Computed values

## monoclinic In₂SiSeS₂ (C2/m, No. 12)
r²SCAN+rVV10 results
CBM effective mass: 0.55 m₀

## YAuSe2 (Ama2)
r²SCAN results
CBM effective mass: 0.35 m₀

## A-site-ordered perovskite Mn₄Cu₃CaO₁₂
HSE06 results
CBM effective mass: 0.77 m₀

## triclinic C₁₄H₁₈N₄Se₂ (P1̄, No. 2)
r²SCAN+rVV10 results
CBM effective mass: 12.00 m₀

## tetragonal In₂CuNaSe₄ (I4̄, No. 82)
r²SCAN+rVV10 results
CBM effective mass: 0.12 m₀

## orthorhombic AgCeSrSe₂S (Cmcm, No. 63)
r²SCAN+rVV10 results
CBM effective mass: 1.80 m₀

## monoclinic VFe₃Zn₂O₈ (C2/m, No. 12)
r²SCAN+U results
CBM effective mass: 2.70 m₀

## TlBi2Cl7 (P-1)
r²SCAN+rVV10 results
CBM effective mass: 1.40 m₀

## hexagonal MnNa₆O₄ (P6₃mc, No. 186)
r²SCAN+U results
CBM effective mass: 0.31 m₀

## orthorhombic TiMnMg₁₄O₁₆ (Pmmm, No. 47)
r²SCAN+U results
CBM effective mass: 0.37 m₀

## Na2PtH6 (Fm-3m)
r²SCAN results
CBM effective mass: 0.43 m₀

## triclinic SrH₂Se₂O₆ (P1̄, No. 2)
r²SCAN+rVV10 results
CBM effective mass: 5.00 m₀

## Cs2VCl5F (I4mm)
r²SCAN+U+rVV10 results
CBM effective mass: 14.00 m₀

## triclinic U₂I₆Br (P1, No. 1)
r²SCAN+U results
CBM effective mass: 3.70 m₀

## orthorhombic MgAg₂F₄ (Cmmm, No. 65)
r²SCAN results
CBM effective mass: 0.54 m₀

## monoclinic AgCsCl₄ (C2/c, No. 15)
r²SCAN+rVV10 results
CBM effective mass: 2.60 m₀

## orthorhombic VCs₂I₅ (Fmm2, No. 42)
r²SCAN+U+rVV10 results
CBM effective mass: 47.00 m₀

## monoclinic UBa₃Rb₂S₆ (C2/m, No. 12)
r²SCAN+rVV10 results
CBM effective mass: 8.70 m₀

## monoclinic ordered GeSe₀.₅S₁.₅ (Cm, No. 8)
r²SCAN+rVV10 results
CBM effective mass: 0.61 m₀

## monoclinic RuAcO₄Br (C2/m, No. 12)
r²SCAN results
CBM effective mass: 12.00 m₀

## tetragonal Ag₂SeO₄ (I4̄2m, No. 121)
r²SCAN results
CBM effective mass: 0.39 m₀

## orthorhombic FeCm₂SbO₇ (Imma, No. 74)
r²SCAN+U results
CBM effective mass: 2.40 m₀

## tetragonal PaCr₂CuO₈ (I4̄m2, No. 119)
r²SCAN+U results
CBM effective mass: 1.80 m₀

## monoclinic In₂Pb₃Cl₈ (C2/m, No. 12)
r²SCAN+rVV10 results
CBM effective mass: 0.56 m₀